First-principles data

| Compound | Space group | Case | Method | Remark | Result |
|---|---|---|---|---|---|
| O-decorated regular Ge-Ge bond near the Ge(001)/nitrided GeO2 interface | - | 1.1 Å into the Ge from interface 2 | r²SCAN | one site in one model; its rebonding leaves an atom further out short of a bond; not checked against measurements | binding energy of O relative to a free O atom (positive if bound), charge state +2 before and after binding 5.36 eV; binding energy of O relative to a free O atom (positive if bound), charge state +1 before and after binding 5.15 eV |
| CH3CH2I* → CH2CH2I* + H* on Ir(111) already carrying 11.6 × 10¹⁴ F adatoms/cm² | - | 1.03 nm² cell | RPBE//rev-vdW-DF2 | any barrier to entering the layer is left out | transition-state energy relative to the gas-phase reactant 0.42 eV |
| the second transition state in the aqueous oxidation of the In-P bond of In(OH)2(H2O)-PH2 (a cluster model of InP) by H2O2 | - | 1 further explicit water, etchant at 1 mol/L, multistep oxidation; at this point: In-O forms | ωB97M-V/SMD//B3LYP-D4 | - | In-P Wiberg bond order (bond to the leaving group) 0.72; intrinsic atomic orbital partial charge on the central indium atom 1.38 e; IAO charge on the leaving P 0.89 e; In-O Wiberg bond order (forming bond) 0.10 |
| MgZn7Se8 | No. 216 | niobium at the magnesium position (Nb_{Mg}), an ordered alloy | DD-RSH-CAM | - | nearest-neighbor Nb-Se distance (charge state +3) 2.39 angstrom; Δr(Nb) from the lattice site, q = +3 0.02 angstrom; nearest-neighbor Nb-Se distance (charge state +2) 2.45 angstrom; Δr(Nb) from the lattice site, q = +2 0.03 angstrom; nearest-neighbor Nb-Se distance (charge state +1) 2.52 angstrom; Δr(Nb) from the lattice site, q = +1 0.02 angstrom |